Simulation summary

The (001) surface of alpha-cristobalite GeO2 (P41212) (7.3 Å film) was studied in DFT-PBE, where its ionization energy equals 8.07 eV.
A 2D slab of rhombohedral Cl2HfN2Zr (No. 160) (1L) was studied in DFT (LDA), where its ionization energy equals 6.92 eV.
A (10-10)-oriented surface of wurtzite InN (6.1 Å slab) was studied in DFT-PBE, where its ionization energy equals 5.28 eV.
A 2D slab of monoclinic SSeSn (No. 10) (1L) was studied in PBE0, where its ionization energy equals 7.04 eV.
A 2D slab of monoclinic PtS2Se2Sn (No. 10) (2-layer) was studied in PBE+D3(BJ), where its ionization energy equals 5.61 eV.
The (001) surface of SiSn (Pmma) (12.2 Å film, hydrogen-capped) was studied in DFT (r2SCAN), where its ionization energy equals 4.58 eV.
Within r²SCAN+D3(BJ), a (010)-oriented surface of orthorhombic As2GaIn2Sb (No. 44) (19.3 Å slab) is found to have an ionization energy of 4.74 eV.
A sheet of PbZnSe2 (R3m) (4 layers) was studied in MS2, where its ionization energy equals 5.63 eV.
A 2D slab of monoclinic S3Ti (No. 11) (2-layer) was studied in HSEsol, where its ionization energy equals 5.88 eV.
A (001)-oriented surface of AlO3Sc perovskite (7.4 Å slab) was studied in DFT-PBEsol, where its ionization energy equals 6.53 eV.
Within DFT-PBEsol, a (010)-oriented surface of orthorhombic CCsN (No. 38) (14.4 Å slab) is found to have an ionization energy of 5.70 eV.
Within DFT (r2SCAN), a (100)-oriented surface of tetragonal GaInTe5 (No. 82) (11.9 Å slab) is found to have an ionization energy of 5.56 eV.